* Pd6ZnSi in I4/mmm, (100) surface, 8.1 Å film: HSE03 density of states N(E) averaged over approximately E$_F$ ± 0.2 eV 0.420 states/eV per atom
* Fe$_3$Si in No. 225, substitutional gold impurity at the silicon site (AuSi), 1 in 8: DFT-LDA density of states N(E) averaged over approximately E$_F$ ± 0.4 eV 1.070 states/eV per atom, degree of spin polarisation around E$_F$ 0.81 %, net spin magnetic moment per cell 41.34 μB, largest local spin magnetic moment μ$_{spin}$ 2.492 μB
* Ti4VPd3 in P4/mmm, (110) surface, 6.1 Å film: r2SCAN meta-GGA WF 4.17 eV
* NiPSe3 in C2/m, sheet, 2 layers: rVV10 (remark: not the ground state) energy of cleavage 0.39 J/m^2
* CGe$_5$Si$_6$ in No. 6, neutral native carbon interstitial (C$_{\mathrm{i}}$), 24-atom cell: rev-vdW-DF2 (remark: doubtful: the average over energy may be far from the value at the Fermi level itself, and can even change the other way) density of states N(E) averaged over approximately E$_F$ ± 0.4 eV 0.102 states/eV per atom
* O$_3$Pb$_2$, (001)-oriented film, about 9 Å thick, with Si for the outermost Pb: DFT (PBEsol) average nearest-neighbour interatomic distance 2.039 Å, thickness t measured between outermost atomic centres 8.160 Å, substituent–host NN distance in the slab 1.566 Å
* HfP$_2$Sc in No. 141, (110) slab, 5.5 Å film: r2SCAN meta-GGA WF 3.95 eV
* OSn$_2$Sr$_6$ in No. 164: r2SCAN meta-GGA mean atomic volume 32.0 Å³ per atom
* LaTl5Te4 in C2/m, (100) surface, 9.9 Å film: DFT (PBEsol) ionisation energy 4.06 eV
* D019 WCo3 in P63/mmc, Sb substituting for Co, 1 in 18: r2SCAN meta-GGA cell parameter a 5.120 Å, lattice constant c 4.175 Å, mean dopant–neighbour distance over the 12 closest atoms 2.638 Å, atomic volume change ΔΩ/Ω$_0$ 3.866 %
* AlMnRh$_2$ in No. 225, (110) slab, 8.4 Å film: MVS net magnetization 1.22 Bohr magnetons per atom
* Ag$_5$Pt in No. 123, (110) slab, 8.0 Å film: r²SCAN+SOC density of states N(E) averaged over approximately E$_F$ ± 0.2 eV 0.390 states/eV per atom
* Sn7ZnO8 in Amm2, Al substituting for Sn (site 2 of 5), 1 in 14: r²SCAN+D3(BJ) ΔE$_{sub}$ -1.54 eV
* GeNi$_4$Zn$_3$ in No. 139, (100) slab, 3.8 Å film: HSE06 hybrid DFT (remark: doubtful: it includes the strain energy of another functional's geometry) surface energy 1.43 J/m^2
* Nb2VC2 in C2/m: HISS density of states N(E) averaged over approximately E$_F$ ± 0.2 eV 0.266 states/eV per atom
* BiSbSc$_8$Te$_6$ in No. 42: r²SCAN+SOC density of states N(E) averaged over approximately E$_F$ ± 0.4 eV 0.604 states/eV per atom